DFT results

When substitutional W on the Ni site in amorphous Ni50Zr50 (average over sites) is calculated with r2SCAN meta-GGA (remark: a learned potential made the glass), the Bader charge of W is -1.68 e, the Bader volume of W is 25.4 Å³, the magnetic moment of W is 0 μB and the distance from W to its nearest atom is 2.50 Å.
When W migration by the interstitial mechanism in ZrSi2 in Cmcm (axes c < a < b) is calculated with r2SCAN meta-GGA, the Bader charge of W (in the lowest state) is -0.70 e, the magnetic moment of W (in the lowest state) is 0 μB, the relaxation volume (in the lowest state) is 24.9 Å³, the shortest W-Si distance (in the lowest state) is 2.35 Å and the shortest W-Zr distance (in the lowest state) is 2.89 Å.
We ran r2SCAN meta-GGA on a single additional W atom in tetragonal Ti2CN in I41/amd, #141 (ordered alloy, occupying one Ti site after displacing its Ti atom) and found that its Bader charge of W is 1.53 e, its magnetic moment of W is 0 μB, its relaxation volume is 24.5 Å³, its shortest W-N distance is 1.96 Å, its shortest W-C distance is 1.98 Å and its shortest W-Ti distance is 2.34 Å.
We ran r2SCAN on r2SCAN+rVV10 geometries on a W atom (in Cl3W; bonded to 3 Cl, and to 4 Si of the surface) of reacted WCl5 (split into Cl3W (on Si) and 2 × Cl (on Si)) on bare Si(100) slab with p(2×2) dimer buckling (areal coverage of 0.85 per square nanometer) (remark: other products may be lower; less sure, as electrons probably drifted into a level that the hole pulls down) and found that its Bader charge of W (with the core hole, counting its charge) is 0.81 e, its local spin moment of W (with the core hole) is 1.39 μB and its adsorbate's gain of Bader electrons with the core hole (which overstates the charge transfer) is 1.00.
When a single additional W atom in cubic TiC in Fm-3m, #225 (having replaced one Ti by kick-out, that Ti pushed off its site) is calculated with r2SCAN meta-GGA, the Bader charge of W is 1.89 e, the magnetic moment of W is 0 μB, the relaxation volume is 22.7 Å³ and the shortest W-C distance is 2.09 Å.
When a surface W atom (bonded to 10 W, and to N of the adsorbate; 0.1 Å above the adsorbate-free surface's top heavy atom) beside intact adsorbed NH3 on bare (110)-oriented tungsten surface (areal coverage of 0.88 per square nanometer) is calculated with r2SCAN on r2SCAN+rVV10 geometries, the Bader charge of W (ground state) is 0.24 e and the Bader charge of W (with the core hole, counting its charge) is -0.35 e.